Measurements on MgTiO3 (ilmenite structure, R-3) find a longitudinal speed of sound of 8.38 km/s (polycrystal) and a transverse speed of sound of 4.49 km/s (polycrystal).
Q: What does SG4 give for orthorhombic perovskite MgTiO3 in Pnma?
A: The Hill-averaged shear modulus GH is 111.3 GPa, the aggregate Young's modulus Y (VRH) is 280.2 GPa, the Poisson's ratio νH in the Hill approximation is 0.258, the longitudinal sound speed in the polycrystalline material is 9.149 km/s and the transverse sound velocity vt of the polycrystalline aggregate is 5.225 km/s.